Computed values

Q: What does r²SCAN with HSE06 band edges + a polaron self-interaction correction give for dysprosium-site aluminum in dysprosium(III) oxide (space group Ia-3) (on the 8a site with 6 O neighbours at a mean 2.28 Å, in the growth that favours it most, with chemical potentials relative to the elements of -6.92 eV for Al and -7.83 eV for Dy) (remark: the guest's 4f shell is frozen; not checked against measurements)?
A: The formation energy in the +1 charge state with the Fermi level at the valence band maximum is 0.74 eV.

Q: What does r²SCAN+rVV10 with HSE06 band edges give for molybdenum-site sodium in 3R-molybdenum(IV) sulfide (space group R3m) (in the growth that favours it most, with chemical potentials relative to the elements of -1.89 eV for Na and -2.72 eV for Mo) (remark: the defect may not keep this charge in a larger cell; an unsure finite-size correction; not checked against measurements)?
A: The formation energy in the -4 charge state with the Fermi level at the valence band maximum is 9.03 eV.